DFT results

## Ag in Fm$\bar{3}$m, adsorbed atomic S on the (111) surface, unreconstructed vicinal (557), A-type steps, 14.1 Å terraces, one S per 8.6 Å of step, S in an hcp site at the step, bound to 2 edge and 1 terrace Ag atoms
PBEsol results
remark: not checked against measurements; on a coarse k-mesh; may be a saddle
relative energy ΔE with respect to the preferred site at the step: 0.28 eV

## Ni in Fm$\bar{3}$m, adsorbed atomic S on the (111) surface, fcc-bound S at the A step (1 Ni_edge, 2 Ni_terrace), unreconstructed (557) vicinal with 12.0 Å wide terraces, step coverage 1 S per 7.3 Å
PBEsol results
remark: not checked against measurements; on a coarse k-mesh; may be a saddle
relative energy ΔE with respect to the preferred site at the step: 0.57 eV

## Rh in Fm$\bar{3}$m, adsorbed atomic O on the (111) surface, unreconstructed, with the B step (close-packed, with a triangular microfacet), on the vicinal (332) surface with terraces 12.3 Å wide, one O per 8.0 Å of step, with O at the step, in an hcp hollow, bonded to 2 Rh of the terrace and 1 Rh of the step's edge
PBEsol results
remark: not checked against measurements; on a coarse k-mesh; may be a saddle
relative energy ΔE with respect to the preferred site at the step: 0.31 eV

## Pt in Fm$\bar{3}$m, adsorbed atomic H on the (111) surface, unreconstructed vicinal (557), A-type steps, 13.6 Å terraces, one H per 8.3 Å of step, H in an fcc site at the step, bound to 1 terrace and 2 step-foot Pt atoms
PBEsol results
remark: not checked against measurements; on a coarse k-mesh; may be a saddle
relative energy ΔE with respect to the preferred site at the step: 0.24 eV

## Mo in Im-3m, adsorbed atomic N on the (110) surface, unreconstructed, with the step along [1-11], on the vicinal (5 4 -1) surface with terraces 11.5 Å wide, one N per 8.1 Å of step, with N at the step, bonded to 2 Mo of the step's edge and 1 Mo of the step's foot
PBEsol results
remark: not checked against measurements; on a coarse k-mesh; may be a saddle
relative energy ΔE with respect to the preferred site at the step: 0.24 eV

## Cu in Fm$\bar{3}$m, adsorbed atomic O on the (100) surface, O adsorbed at the step of unreconstructed vicinal (9 $\bar{1}$ 1), binding to 2 Cu on the terrace and 2 at the foot of the step, 11.4 Å wide terraces, one O every 7.6 Å along the [011] step direction
PBEsol results
remark: not checked against measurements; on a coarse k-mesh; may be a saddle
relative energy ΔE with respect to the preferred site at the step: 0.33 eV

## Ru in P6$_{3}$/mmc, adsorbed atomic Cl on the (0001) surface, (01$\bar{1}$9) vicinal slab, no reconstruction, alternating A/B steps, avg. terrace width 10.5 Å, coverage: 1 Cl per 8.1 Å of step, site: B step (close-packed, triangular microfacet), coordination: 2 Ru (edge)
PBEsol results
remark: not checked against measurements; on a coarse k-mesh; may be a saddle
relative energy ΔE with respect to the preferred site at the step: 0.16 eV